Computed values

r²SCAN predicts that Sc2MnInC (P4/mmm) has a Vzz(C) of 0.32 ×10²¹ V/m² and a ηQ(C) of 0.00.
r²SCAN+rVV10 predicts that UH12C8O6 (P-1) has a me* of 46.00 m0.
r²SCAN+rVV10 predicts that K2NaVS4 (Pmn2_1) has an energy above the hull (EAH) of 62 meV atom⁻¹, an atomisation energy per atom of 3.81 eV/atom and a calculated density of 2.06 g/cm^3.
r²SCAN gives Ti2MnCoPt2Al2 (P-4m2) a Drude plasma energy ħΩ_p of 1.34 eV, a square root of the mean-square Fermi velocity of 2.56 ×10⁵ m/s, an interconnect figure of merit ρλ of 71.8 ×10⁻¹⁶ Ω m², a lowest free-carrier plasma energy of 0.95 eV, a highest plasma frequency ωp in any direction of 1.49 eV and a ρλ product along the best axis of 58.3 ×10⁻¹⁶ Ω m².